* Cu2FeGeSe4 (No. 121), at 300 K: r2SCAN median free path (heat carriers) 140 nm, median speed (heat carriers) 2.3 km/s, median lifetime (heat carriers) 64 ps
* ZnNiF4 (P-1), at 300 K: r²SCAN+U median free path (heat carriers) 8.1 nm, median speed (heat carriers) 2.5 km/s, median lifetime (heat carriers) 3.0 ps
* NaBeAs (No. 194), at 600 K: r2SCAN median free path (heat carriers) 11 nm, median speed (heat carriers) 3.2 km/s, median lifetime (heat carriers) 3.5 ps
* La2BiInO7 (No. 74), at 600 K: r2SCAN median free path (heat carriers) 26 nm, median speed (heat carriers) 2.8 km/s, median lifetime (heat carriers) 9.3 ps
* SbP5 (No. 8), at 600 K: r²SCAN+rVV10 median free path (heat carriers) 11 nm, median speed (heat carriers) 2.7 km/s, median lifetime (heat carriers) 3.4 ps
* Ba3WO6 (tribarium tungstate) (No. 148), at 300 K: r2SCAN median free path (heat carriers) 44 nm, median speed (heat carriers) 2.0 km/s, median lifetime (heat carriers) 19 ps
* Mg2Ga2Se3S2 (P-3m1), at 600 K: r²SCAN+rVV10 median free path (heat carriers) 25 nm, median speed (heat carriers) 2.3 km/s, median lifetime (heat carriers) 9.8 ps
* BaCaMgAs2 (No. 36), at 300 K: r²SCAN+rVV10 median free path (heat carriers) 31 nm, median speed (heat carriers) 2.2 km/s, median lifetime (heat carriers) 12 ps
* MgMnGa4Se8 (No. 81), at 600 K: r²SCAN+rVV10 median free path (heat carriers) 43 nm, median speed (heat carriers) 2.1 km/s, median lifetime (heat carriers) 18 ps
* Th3P4 (thorium(IV) phosphide) (No. 220), at 600 K: r2SCAN median free path (heat carriers) 17 nm, median speed (heat carriers) 2.2 km/s, median lifetime (heat carriers) 8.7 ps
* Ni5(SeO3)4Br2 (No. 2), at 300 K: r²SCAN+U median free path (heat carriers) 40 nm, median speed (heat carriers) 2.4 km/s, median lifetime (heat carriers) 15 ps
* perovskite NaCoF3, at 300 K: r²SCAN+U median free path (heat carriers) 7.3 nm, median speed (heat carriers) 2.5 km/s, median lifetime (heat carriers) 2.6 ps